Calculated properties

compound & space group & case & theory & remark & result \\
\hline
Ca$_{3}$Pd$_{8}$Ga & No. 160 & - & DFT-r2SCAN & - & width of hyperbolic range 0.00 eV; mean interband ε2 from 800 to 2500 nm 45 \\
ScIr$_{5}$Al$_{4}$ & No. 123 & - & DFT-r2SCAN & - & resistivity times mean free path along worst axis 21.8 ×10⁻¹⁶ Ω m² \\
Y$_{4}$Sc$_{3}$ & No. 139 & - & DFT-r2SCAN & - & formation energy 0.1 eV per atom \\
Zr$_{3}$RhPd$_{2}$ & No. 65 & - & DFT-r2SCAN & metallic, and in good metals electrons carry most of the heat & bulk over shear modulus 8.18; longitudinal sound speed 4.45 km/s; transverse sound speed 1.44 km/s; mean sound speed 1.64 km/s; Debye temperature 185 K; minimum lattice thermal conductivity 0.59 W/(m K) \\
Sc4NiRu2Zn & R-3m & 99Ru Mössbauer spectrum & DFT-r2SCAN & - & isomer shift against Ru metal (Ru) 0.11 mm/s; quadrupole coupling (Ru) -0.08 mm/s; field gradient Vzz (Ru) -1.06 ×10²¹ V/m²; field gradient's asymmetry (Ru) 0.00 \\
Mg$_{2}$In$_{3}$Sn$_{3}$ & No. 47 & - & DFT-r2SCAN & - & states at the Fermi level 0.41 per eV per atom \\
Zr3Cu2Ga4 & C2/m & - & DFT-r2SCAN & - & electrons per atom (filled shells, Zr 4d) 3.1; band centre from the Fermi level (filled shells, Zr 4d) -1.97 eV; electrons per atom (filled shells, Cu 3d) 9.6; band centre from the Fermi level (filled shells, Cu 3d) -3.41 eV; electrons per atom (filled shells, Ga 4s) 1.1; band centre from the Fermi level (filled shells, Ga 4s) -6.98 eV \\
AgSnTeO6 & C2/c & - & DFT-r2SCAN & - & mean spins with what they induce (Ag) 1 μB \\